DFT results

crystal & space group & system & theory & remark & result & expt. \\
\hline
tetragonal barium titanium oxide & P4mm & -3.6% biaxial strain in the (001) plane, other dimensions held & HSE03 & - & theoretical smallest direct gap 3.771 eV & unstrained BaTiO3 (tetragonal, P4mm): smallest direct gap 3.13 eV (single crystal, 298 K, from k^2 extrapolation, optical absorption edge) \\
Ba2LaTaO6 & C2/m & +2% biaxial strain in the (001) plane & GGA-PBEsol & - & lattice constant a 10.69 Å; lattice constant b 6.182 Å; lattice constant c 6.114 Å; density 7.040 g/cm³; mean distance to the nearest neighbour 2.175 Å; shortest distance from O to its first shell of neighbours 2.007 Å & - \\
MoFeCo2P2 & P-62m & - & SevenNet-0 (machine-learned potential) & - & elastic constant C44 59.71 GPa; Poisson's ratio (Hill average) 0.386; longitudinal speed of sound in a polycrystal 5.514 km/s; transverse speed of sound in a polycrystal 2.377 km/s; elastic Debye temperature 352.9 K & - \\
InGaSeTe & R3m & - & PBE+D3(BJ) & - & lattice constant a 4.052 Å; lattice constant c 24.97 Å; density 5.486 g/cm³; mean distance to the nearest neighbour 2.639 Å & - \\
Sr3PbF8 & Cmmm & - & PET-MAD-S 1.6 (machine-learned potential) & - & energy of formation -3.86 eV per atom & - \\
Cu2InScO4 & P-31m & -1.5% uniaxial strain along [0001] & GGA-PBE & - & mean transverse strain 0.613 % & - \\
Mo2SSe3 & - & 2D sheet & GGA-PBEsol & - & hole mass (harmonic mean over directions) 0.646 m_e & - \\
WMo & R-3m & - & SCAN & - & volume 16.0 Å³ per atom & - \\
WMo3S8 & Pmm2 & - & GFN1-xTB (tight binding) & doubtful: it relaxed to a cell whose proportions differ from the given one's by over 8% & mean electron mass 0.83 electron masses & - \\
AgAl3 & P4/mmm & -2% biaxial strain in the (001) plane & PET-OMAD-S (machine-learned potential) & without LO-TO splitting & top optical phonon 296 cm⁻¹ & - \\
MoCoNi2 & F-43m & - & GGA-PBE & - & net moment 0.24 μB per atom & - \\
Heusler Ru2FeSi & - & - & SevenNet-l3i5 (machine-learned potential) & - & energy of formation -0.39 eV per atom & - \\
vanadium diselenide (VSe2) & - & 2D sheet & WC & - & spin polarisation near the Fermi level -11.90 % & - \\
Sr2SnS4 & Ama2 & - & GLLB-SC & - & theoretical band gap 4.59 eV & - \\
Sb2SeTe2 & - & 2D sheet, -1% biaxial strain in its plane & HSE06@PBE & doubtful & electron affinity 4.40 eV & - \\
Al4PAs3 & Pmm2 & -2.4% biaxial strain in the (001) plane, other dimensions held & GGA-PBEsol & - & mean distance to the nearest neighbour 2.381 Å; shortest distance from P to its first shell of neighbours 2.346 Å; longest distance from P to its first shell of neighbours 2.356 Å & - \\